{"compound": "BiInTe2", "space_group": "R3m", "method": "r2SCAN+rVV10", "mean atomic volume [Å3/atom]": 34}
{"compound": "Bi2ZnF12", "space_group": "P-1", "method": "HSE06 hybrid DFT", "electronic contribution to the dielectric constant": 2.49, "RI": 1.58, "birefringence Δn": 0.004, "below-bandgap Fresnel reflectance": 0.050, "clamped-ion polarisability [Å³ per formula unit]": 15.8}